Calculated properties

Calculations on orthorhombic ordered Ga0.2Al0.8P(100) (Imm2) (3.9 Å thick) with HSE06@PBE yield an electron affinity (EA) of 3.5 eV.
With LDA, we obtain for an isolated sheet of tetragonal CdPb3O4 (P4mm) (2-layer stack) an electron affinity (EA) of 3.0 eV.
With LDA, we obtain for an isolated sheet of SbAs3N4 (remark: doubtful: it relaxed to a cell whose proportions differ from the given one's by over 8%) an electron affinity (EA) of 3.1 eV.
Calculations on CuPt-ordered GaP0.5As0.5(11-20) (R3m) (9.7 Å thick) with PBEsol yield an electron affinity (EA) of 4.4 eV.
With HSE06@PBE, we obtain for an isolated sheet of alpha-plumbous oxide (P4/nmm) (2-layer stack) an electron affinity (EA) of 2.2 eV.
With PBE, we obtain for trigonal ordered Sc0.5Al0.5N(11-20) (P3m1) (6.7 Å thick) an electron affinity (EA) of 1.8 eV.
Measurements on SiO2 (amorphous) find an electron affinity of 0.9 eV (298 K). Calculations on alpha-cristobalite silicon(IV) oxide(001) (P4_32_12) (5.3 Å thick) with LDA yield an electron affinity (EA) of 4.9 eV.
Calculations on an isolated sheet of rhombohedral GST-124 (R3m) (1-layer-thick film) with HSE03 (remark: doubtful) yield an electron affinity (EA) of 4.2 eV.
With HSE06@PBE, we obtain for a (110)-oriented film of barium monotelluride (thickness ~10 Å, Sr replacing the outermost Ba atoms) an electron affinity (EA) of 2.4 eV.
With PBE, we obtain for monoclinic ordered InSbSe0.5Te2.5(010) (Cm) (8.5 Å thick) an electron affinity (EA) of 4.0 eV.
With PBEsol, we obtain for orthorhombic ordered Cd0.5Zn0.5O(100) (Pmn2_1) (8.5 Å thick) an electron affinity (EA) of 5.1 eV.
Calculations on orthorhombic SnSi2(110) (Imma) (H-terminated 7.7 Å slab) with rev-vdW-DF2 yield an electron affinity (EA) of 3.3 eV.
Calculations on trigonal SnSi2Ge3(11-20) (P3m1) (H-terminated 4.0 Å slab) with r²SCAN yield an electron affinity (EA) of 2.8 eV.
With WC, we obtain for rhombohedral CdSiCTe(11-20) (R3m) (7.8 Å thick) an electron affinity (EA) of 4.4 eV.
Calculations on trigonal C2Si(11-20) (P3m1) (5.9 Å thick) with HSE03 yield an electron affinity (EA) of 4.6 eV.
Calculations on the (100) surface of In2GaSb3 (I-4m2) (4.6 Å film) with PBE yield an electron affinity (EA) of 4.0 eV.
With SCAN, we obtain for a neutral Bi-on-Sb antisite in a sheet of BiSbTe3 (periodic cell with 20 atoms) an electron affinity (EA) of 4.5 eV.
Calculations on trigonal ordered Ga0.5Al0.5N(11-20) (P3m1) (4.7 Å thick) with HSE06@PBE yield an electron affinity (EA) of 3.5 eV.
With LDA, we obtain for the (11-20) surface of PbZnSSe (P3m1) (5.9 Å film) (remark: doubtful: the cells may differ in a second way, such as a distortion that only some of them made, so their differences needn't come from the stated change) an electron affinity (EA) of 3.9 eV.
Calculations on monoclinic ordered Mg0.25Zn0.75S0.75Se0.25(010) (Cm) (9.7 Å thick) with TPSS yield an electron affinity (EA) of 3.3 eV.
With HSE06+D3(BJ)-ATM, we obtain for substitutional Ga on the In site in a sheet of BiInSe3 (-0.8% in-plane biaxial strain, 1 in 7 substituted) (remark: doubtful) an electron affinity (EA) of 4.8 eV.
With PBE0@PBE, we obtain for the (110) surface of Na2BrCl (P4/mmm) (8.7 Å film) an electron affinity (EA) of 1.3 eV.
Calculations on a (110)-oriented film of disodium telluride (~8 Å thick) with HSE06@PBE yield an electron affinity (EA) of 2.5 eV.
With r²SCAN, we obtain for monoclinic cadmium pyrovanadate(110) (C2/m) (11.1 Å thick) an electron affinity (EA) of 4.4 eV.
Calculations on an isolated sheet of monoclinic ordered W0.5Mo0.5Te2 (C2/m) (1-layer-thick film) with optB88-vdW yield an electron affinity (EA) of 3.9 eV.
Calculations on orthorhombic BaCa2As2(100) (Cmc2_1) (4.6 Å thick) with PBEsol yield an electron affinity (EA) of 2.4 eV.
Calculations on orthorhombic Si2CGe(100) (Pmn2_1) (8.6 Å thick) with PBEsol yield an electron affinity (EA) of 4.4 eV.
Experimentally, CdTe (zinc blende, F-43m) has an electron affinity of 4.3 eV. With PBEsol, we obtain for wurtzite cadmium(II) telluride(10-10) (P6_3mc) (15.9 Å thick) an electron affinity (EA) of 4.2 eV.
Calculations on monoclinic GeSi2N4(010) (P2_1/m) (7.5 Å thick) with LAK yield an electron affinity (EA) of 4.7 eV.
Calculations on a (001)-oriented film of zinc diphosphide (~14 Å thick) with PBE+D3(BJ) yield an electron affinity (EA) of 3.5 eV.
Calculations on a neutral Se-on-Ge antisite (next to 2 S and 1 Se) in a sheet of ordered GeS0.5Se0.5 (periodic cell with 32 atoms) with r²SCAN (remark: doubtful) yield an electron affinity (EA) of 3.9 eV.
Calculations on an isolated sheet of rhombohedral SnSb2Se2Te2 (R3m) (1-layer-thick film) with rVV10 (remark: doubtful) yield an electron affinity (EA) of 4.5 eV.